DFT results

| Formula | Case | Method | Remark | Result |
|---|---|---|---|---|
| clean, stepped (001) surface of silicon (2×1, SB steps, rebonded edge) | reaction PH3(g) → PH2* + H* (dissociative adsorption) at the two atoms of the upper terrace's last dimer (bare Si and bare Si), periodic surface cell, 4.73 nm² | transition-state theory on RPBE//r2SCAN+rVV10 | r2SCAN+rVV10 missed its lab check on barriers; a bare dimer is flat rather than buckled in some state; the steps were kept buckled, though a level form with spins is lower in some methods | log₁₀ of the first-order rate constant for reaction from the adsorbed state, in s⁻¹, at 800 °C 9.3; log₁₀ of the first-order rate constant for reaction from the adsorbed state, in s⁻¹, at 1000 °C 9.8 |
| α-cristobalite SiO2(101) with 4.9 single silanols per nm² | reaction O-SiH2I* + NH2 → O-SiHI* + NH3 (hydrogen abstraction by a radical; following O-H* + SiH2I2 → O-SiH2I* + HI; the grafted Si is bonded to one O of the surface), 1.63 nm² cell | transition-state theory on HSE06-D3(BJ)//r2SCAN+rVV10 | not checked against measurements; depends by tenths of an eV on whether the radical is hydrogen-bonded; depends on whether the radical takes a hydrogen bond | log10 of the first-order rate constant in s⁻¹ for barrier crossing from the adsorbed state at 100 °C 10.6; log10 of the first-order rate constant in s⁻¹ for barrier crossing from the adsorbed state at 200 °C 10.8; log10 of the first-order rate constant in s⁻¹ for barrier crossing from the adsorbed state at 300 °C 11.0; log10 of the first-order rate constant in s⁻¹ for barrier crossing from the adsorbed state at 400 °C 11.1 |
| clean Si(001)-2×1, with its top layer of Ge | reaction Si2H6(g) → SiH3* + SiH3* (dissociative adsorption; the two halves go to neighbouring atoms of two dimers in one row) at whichever two nearby dimer atoms give the lowest path (bare Ge and bare Ge), 2.36 nm² cell | transition-state theory on HSE06-D3(BJ)//r2SCAN+rVV10 | r2SCAN+rVV10 missed its lab check on barriers; a lower path may exist | log₁₀ of the first-order rate constant for reaction from the adsorbed state, in s⁻¹, at 800 °C 7.5; log₁₀ of the first-order rate constant for reaction from the adsorbed state, in s⁻¹, at 1000 °C 8.2 |
| (2×1)-reconstructed Ge(100) surface with each dimer atom capped by a single H | etch step (*Ge)GeF3 + HF(g) + H2O(g) → *GeH + GeF4(g) + H2O(g) (HF breaking the last Ge-Ge back bond, with H2O as the proton's relay; once the site has reacted with 2 HF), supercell cross-section 1.28 nm² | transition-state theory on rev-vdW-DF2//r2SCAN+rVV10 | r2SCAN+rVV10 missed its lab check on barriers | base-10 logarithm of the first-order rate constant in s⁻¹ for reaction of the adsorbed reactant at 25 °C -23.5; base-10 logarithm of the first-order rate constant in s⁻¹ for reaction of the adsorbed reactant at 250 °C -8.9; base-10 logarithm of the first-order rate constant in s⁻¹ for reaction of the adsorbed reactant at 600 °C -1.1 |